First-principles data

formula; case; theory; remark; min. Ru-H bond distance [Å]; longest Ru-H bond distance [Å]; shortest Ru-Ru bond distance [Å]; longest Ru–Ru bond length [Å]; ruthenium–silicon bond distance to the adsorbate [Å]
Ru(0001), with a full layer of H in fcc hollows; "surface Ru atom (bonded to 3 H and 9 Ru, and to Si of the adsorbate; 0.3 Å above the adsorbate-free surface's top heavy atom; one of 2 alike) beside reacted SiH2(NHtBu)2 (turned into C8H23N2Si (with H from the slab, on Ru)), coverage 0.63 per nm²"; r2SCAN+rVV10; other products may be lower; 1.66; 1.85; 2.70; 2.88; 2.34